Computed values

Ca2RuNiGe2 (space group P-4m2)
functional: GGA-PBEsol
remark: without LO-TO splitting
highest-frequency Γ mode without LO–TO splitting: 269 1/cm

Ti2CuAg3 (space group P-6m2), (11-20)-plane biaxial strain: +0.75%
functional: SevenNet-l3i5 (machine-learned potential)
remark: without LO-TO splitting
highest-frequency Γ mode without LO–TO splitting: 205 1/cm

ScB4N5 (space group I-4m2)
functional: GGA-PBEsol
remark: without LO-TO splitting
highest-frequency Γ mode without LO–TO splitting: 1112 1/cm

Cu3ZnGa2 (space group P4/mmm)
functional: PET-OMat-S (machine-learned potential)
remark: without LO-TO splitting
highest-frequency Γ mode without LO–TO splitting: 185 1/cm

Cu2B2STe2Se (space group C2)
functional: r²SCAN
remark: without LO-TO splitting
highest-frequency Γ mode without LO–TO splitting: 591 1/cm

YNi4Al (space group Cmmm)
functional: GGA-PBEsol
remark: without LO-TO splitting
highest-frequency Γ mode without LO–TO splitting: 404 1/cm

TaNi2Cu (space group Pmmm)
functional: GGA-PBEsol
remark: without LO-TO splitting
highest-frequency Γ mode without LO–TO splitting: 250 1/cm

Na2LiRhH6 (space group P-3m1), (0001)-plane biaxial strain: +1.6%
functional: GGA-PBEsol
remark: without LO-TO splitting
highest-frequency Γ mode without LO–TO splitting: 1890 1/cm

HgSnAs2 (space group I-42d)
functional: r²SCAN
remark: without LO-TO splitting
highest-frequency Γ mode without LO–TO splitting: 225 1/cm

CaRuRhP2 (space group I-4m2)
functional: SevenNet-l3i5 (machine-learned potential)
remark: without LO-TO splitting
highest-frequency Γ mode without LO–TO splitting: 349 1/cm

AuZn5 (space group P-62m)
functional: GGA-PBEsol
remark: without LO-TO splitting
highest-frequency Γ mode without LO–TO splitting: 205 1/cm

TiCu2Co2 (space group I4/mmm)
functional: r²SCAN
remark: without LO-TO splitting
highest-frequency Γ mode without LO–TO splitting: 268 1/cm

HfTiNbIn (space group P4mm)
functional: MACE-MPA-0 (machine-learned potential)
remark: without LO-TO splitting
highest-frequency Γ mode without LO–TO splitting: 209 1/cm

ordered Al0.5In0.5P0.25As0.25Sb0.5 (space group Cm), -1.5% uniaxial deformation along [100]
functional: HSE
remark: without LO-TO splitting
highest-frequency Γ mode without LO–TO splitting: 363 1/cm

Cu2Ga2O5 (space group R3m)
functional: SevenNet-l3i5 (machine-learned potential)
remark: without LO-TO splitting
highest-frequency Γ mode without LO–TO splitting: 635 1/cm

IrIn6 (space group P4/mmm), (001)-plane biaxial strain: -1%
functional: PET-OMAD-S (machine-learned potential)
remark: without LO-TO splitting
highest-frequency Γ mode without LO–TO splitting: 172 1/cm

MgYCuGa (space group F-43m)
functional: HSE
remark: without LO-TO splitting
highest-frequency Γ mode without LO–TO splitting: 225 1/cm

YTi2N3 (space group I4/mmm), at p = 6 GPa
functional: SevenNet-0 (machine-learned potential)
remark: without LO-TO splitting
highest-frequency Γ mode without LO–TO splitting: 545 1/cm

ordered In0.4Al0.6As (space group I-4m2), at p = 1 GPa
functional: GGA-PBEsol
remark: without LO-TO splitting
highest-frequency Γ mode without LO–TO splitting: 370 1/cm

LiSrBi (space group P6_3/mmc)
functional: SOGGA11
remark: without LO-TO splitting
highest-frequency Γ mode without LO–TO splitting: 336 1/cm

SrZnO2 (space group R-3m), at 3 GPa
functional: GGA-PBEsol
remark: without LO-TO splitting
highest-frequency Γ mode without LO–TO splitting: 780 1/cm

Cd2HgZn3S6 (space group P3m1), (10-10)-plane biaxial strain: +1%
functional: GGA-PBEsol
remark: without LO-TO splitting
highest-frequency Γ mode without LO–TO splitting: 330 1/cm

ordered In0.75Al0.25P (space group I-42m), -2.4% biaxial strain in (100), no Poisson relaxation
functional: GGA-PBEsol
remark: without LO-TO splitting
highest-frequency Γ mode without LO–TO splitting: 444 1/cm

delta-AuSn (space group P6_3/mmc), +3% axial strain along [1-100] at fixed cross-section
functional: HISS
remark: without LO-TO splitting
highest-frequency Γ mode without LO–TO splitting: 156 1/cm

LaBi2O4Cl (space group P4/mmm)
functional: GGA-PBEsol
remark: without LO-TO splitting
highest-frequency Γ mode without LO–TO splitting: 505 1/cm

BeZn2Te3 (space group P3m1), at p = 2 GPa
functional: PET-MAD-S 1.6+D3(BJ) (machine-learned potential)
remark: without LO-TO splitting
highest-frequency Γ mode without LO–TO splitting: 482 1/cm

CaO2 (space group Pna2_1), (001)-plane biaxial strain: -2%
functional: r²SCAN
remark: without LO-TO splitting
highest-frequency Γ mode without LO–TO splitting: 891 1/cm

Ra2ZnSeO6 (space group Fm-3m), keeping the Ra2ZnTeO6 lattice
functional: DFT-LDA
remark: without LO-TO splitting
highest-frequency Γ mode without LO–TO splitting: 540 1/cm

PdSnTe2 (space group R-3m)
functional: PET-OMAD-S (machine-learned potential)
remark: without LO-TO splitting
highest-frequency Γ mode without LO–TO splitting: 126 1/cm

Ag2CdSiSSe3 (space group Cm)
functional: r²SCAN
remark: without LO-TO splitting
highest-frequency Γ mode without LO–TO splitting: 472 1/cm

Ba5In (space group P4/mmm), +2.4% biaxial strain in (100), no Poisson relaxation
functional: r²SCAN
remark: without LO-TO splitting
highest-frequency Γ mode without LO–TO splitting: 80 1/cm

RbLuTe2 (space group P6_3/mmc)
functional: r²SCAN
remark: without LO-TO splitting
highest-frequency Γ mode without LO–TO splitting: 161 1/cm